DFT results

amorphous HfO₂ with 6.7 OH/nm², reaction Hf(NEtMe)4 → HfC12H32N4(H)* (in which the surface's O-H bond parts, with what it took from the surface in brackets; Hf(NEtMe)4 = tetrakis(ethylmethylamido)hafnium) at a full inhibitor layer of butanethiol (bound by BuSH + OH* → C4H9S* + H2O; 3.3 per nm²), 1.19 nm² of surface per supercell
functional: HSE06-D3(BJ)//r2SCAN+rVV10
remark: not checked against measurements; one patch of a glass that a learned potential made
ΔE_rxn (separated reactants → adsorbed products): -1.41 eV

the reaction CNH2* → CNH* + H* on Ru(10-15)
functional: rev-vdW-DF2
remark: not checked against measurements
ΔE_rxn (species adsorbed separately): -0.69 eV

Al(N(CH₃)₂)2(C5H7O2)* → Al(N(CH₃)₂)2* + C5H7O2* on Al₃Sc(111) (Al/Sc termination, C5H7O2 = acetylacetonate), acac: acetylacetonate
functional: r2SCAN+rVV10//rev-vdW-DF2
remark: this method puts whole depositions too far uphill
ΔE_rxn (species adsorbed separately): 0.10 eV

amorphous SiO₂ with 4.1 OH/nm², reaction [C2H3O2]* + Mo(PhEt)2 → [C2H3O2]Mo(PhEt)* + PhEt (Mo(PhEt)2 = bis(ethylbenzene)molybdenum) at a full inhibitor layer of acetic acid (bound by AcOH + OH* → C2H3O2* + H2O; 3.4 per nm²), 1.45 nm² of surface per supercell
functional: rev-vdW-DF2//r2SCAN+rVV10
remark: not checked against measurements; one patch of a glass that a learned potential made; the separated products may be too high; the slab has a lower form
ΔE_rxn (separated reactants → separated products): 1.01 eV

OH-covered Cu₂O(100) (5.6 bridging OH per nm²), a model for native Cu oxide, reaction C6H6N* + H2O → aniline + OH* at a full inhibitor layer of aniline (bound by aniline + OH* → C6H6N* + H2O; 4.2 per nm²), 1.43 nm² of surface per supercell
functional: HSE06-D3(BJ)//r2SCAN+rVV10
remark: r2SCAN+rVV10 missed its lab check on layers' densities and losses
ΔE_rxn (separated reactants → separated products): 0.76 eV

otherwise clean silicon (001)-(2×1) surface, reaction Br* + H* → HBr(g) (recombinative desorption) at neighbouring atoms of two dimers in one row (Si-Br and Si-H), slab model with a 2.36 nm² lateral cell
functional: HSE06-D3(BJ)//r2SCAN+rVV10
remark: not checked against measurements; the reference surface relaxed to a lower form
energy change of reaction, final state = separated products: 2.78 eV

reaction Al(acac)I2* → Al(acac)I* + I* on Al-terminated θ-CuAl2(001), acac: acetylacetonate
functional: optB88-vdW//rev-vdW-DF2
remark: this method puts whole depositions too far uphill; an adsorbate has partly split; the surface itself rearranges
ΔE_rxn (species adsorbed separately): -0.17 eV

clean TiN(100), reaction [C2H5O]* + HfCl4 → Cl* + [C2H5O]HfCl3 at a full inhibitor layer of ethanol (bound by EtOH → C2H5O* + ½ H2; 6.7 per nm²), 1.78 nm² of surface per supercell
functional: rev-vdW-DF2//r2SCAN+rVV10
remark: not checked against measurements
ΔE_rxn (separated reactants → separated products): 0.17 eV

pristine Pt(111), reaction MoCl5 → MoCl4* + Cl* at a full inhibitor layer of 3-hexyne (bound by hexyne → C6H9* + ½ H2; 3.0 per nm²), less one molecule per cell,, 1.67 nm² of surface per supercell
functional: optB88-vdW//r2SCAN+rVV10
remark: not checked against measurements
ΔE_rxn (separated reactants → adsorbed products): -1.34 eV

CH₂N* → HCN* + H* on W(110)
functional: optB88-vdW//rev-vdW-DF2
remark: not checked against measurements
ΔE_rxn (species adsorbed separately): -0.72 eV

hydrogenated amorphous silicon carbide (SiC:H) with 42% H (modelled as Si40C44H60), reaction Si-C + H2 → Si-H + H-C of one molecule with one Si-C bond, at one 1.94 Å bond picked for a low transition state, with the attacked Si bonded to 3 C and 1 Si, and the leaving C to 1 H and 3 Si at angles of 105°, 111° and 112° to the bond
functional: PBE0-D3(BJ) on r2SCAN+rVV10 geometries
remark: the same calculation in r2SCAN+rVV10 missed its lab check on reaction energies; the glass is a bond-switching model
E(product) − E(empty glass) − E(free molecule): -0.34 eV

the reaction Si2Cl6* → SiCl2SiCl3* + Cl* on Si-terminated C49-TiSi2(021) (axes a < c < b)
functional: rev-vdW-DF2
remark: not checked against measurements
ΔE_rxn (species adsorbed separately): -1.21 eV

Ta(CH₃)Cl* → TaCl* + CH₃* on the N-terminated ε-TaN(101̄1) surface
functional: r2SCAN+rVV10//rev-vdW-DF2
remark: this method puts whole depositions too far uphill
ΔE_rxn (species adsorbed separately): 0.06 eV

BCl₂* → BCl* + Cl* on Cu(111)
functional: r2SCAN+rVV10//rev-vdW-DF2
remark: not checked against measurements
ΔE_rxn (species adsorbed separately): -0.62 eV

the reaction H2O* + I* → HI* + OH* on Mo(321)
functional: rev-vdW-DF2
remark: not checked against measurements
ΔE_rxn (species adsorbed separately): 0.75 eV

hydrogen-terminated Si(001)-2×1 surface with SB steps in the non-rebonded configuration, reaction H* + H* → H2(g) (recombinative desorption) at two neighbouring atoms of a step's edge (Si-H and Ge-H), slab model with a 4.73 nm² lateral cell
functional: HSE06-D3(BJ)//r2SCAN+rVV10 with a ωB97M-V cluster correction
remark: not checked against measurements; a state with two lone dangling bonds may have a lower, spin-polarized form
reaction energy with products still adsorbed: 2.29 eV

amorphous Al₂O₃ with 7.2 OH/nm², reaction Ta(NMe2)5 → Ta(NMe2)4* + NMe2* (Ta(NMe2)5 = pentakis(dimethylamido)tantalum), 1.11 nm² of surface per supercell
functional: HSE06-D3(BJ)//r2SCAN+rVV10
remark: not checked against measurements; one patch of a glass that a learned potential made; other bonds change too; the slab has a lower form
ΔE_rxn (separated reactants → adsorbed products, surface annealed): -2.06 eV

surface reaction CH₂NH₂(a) → CHNH₂(a) + H(a) on the Si termination of hexagonal MoSi₂(101̄1)
functional: rev-vdW-DF2
remark: not checked against measurements; the surface itself rearranges
ΔE_rxn (species adsorbed separately): 0.13 eV

reaction Al(Me-amd)Cl2* → Al(Me-amd)Cl* + Cl* on Al-terminated RuAl(100), Me-amd: N,N'-dimethylacetamidinate
functional: r2SCAN+rVV10//rev-vdW-DF2
remark: this method puts whole depositions too far uphill
ΔE_rxn (species adsorbed separately): 0.77 eV

*CH₃N(CH₃)CHCH(CH₃)O → *CH₃CHCHN(CH₃)CH₃ + *O on the Ni/Si-terminated NiSi(111) facet
functional: optB88-vdW//rev-vdW-DF2
remark: not checked against measurements
ΔE_rxn (species adsorbed separately): -1.02 eV

the reaction Al(CH3O)(CH3)* → Al(CH3)* + CH3O* on Al-terminated Al3Ta(110)
functional: r2SCAN+rVV10//rev-vdW-DF2
remark: this method puts whole depositions too far uphill
ΔE_rxn (species adsorbed separately): 0.72 eV

pristine Co(0001), reaction Hf(NMe2)4 → Hf(NMe2)3* + NMe2* (Hf(NMe2)4 = tetrakis(dimethylamido)hafnium) at a full inhibitor layer of acetylacetone (enol) (bound by Hacac → C5H7O2* + ½ H2; 2.7 per nm²), less one molecule per cell,, 1.47 nm² of surface per supercell
functional: r2SCAN+rVV10
remark: not checked against measurements; the inhibitors move aside, over an unknown barrier
ΔE_rxn (separated reactants → adsorbed products): -0.81 eV

Ti(0001) with 0.8×10¹⁴ Cl/cm² on its terrace, etch step *TiCl2 + *Cl → TiCl3(g) (the Ti is an adatom, and takes Cl from the terrace), periodic surface cell, 1.19 nm² in area
functional: RPBE//r2SCAN+rVV10
remark: not checked against measurements; its electronic state is in doubt; other bonds change too; r2SCAN+rVV10's magnetism here may be an artefact; the open-shell product is less sure
reaction energy with the separated products as the final state: 3.61 eV
product desorption energy: 3.44 eV
product desorption energy from the most stable adsorption geometry found: 3.36 eV

reaction IrCp(CO)2* → IrCp(CO)* + CO* on Ir(111)
functional: rev-vdW-DF2
remark: this method puts whole depositions too far uphill
ΔE_rxn (species adsorbed separately): -0.35 eV